First-principles data

According to DFT (r2SCAN), Hf4PtAu2Si (Amm2) has a density of 14.54 g/cm³, an energy above competing phases of 116 meV/atom, a cohesive energy of 6.05 eV/atom and a states at Fermi level of 0.72 per eV per atom.
At the r²SCAN+rVV10 level, tetragonal CdAs2 (I4122) shows a bulk modulus of 48 GPa.
At the r²SCAN+rVV10 level, monoclinic IrSb2O5 (P21/c) (remark: the magnetic order is undecided) shows a net moment of 0.03 μB/atom.
According to HSEsol, orthorhombic BaS2 (Pna21) has a net moment of 0.00 μB/atom.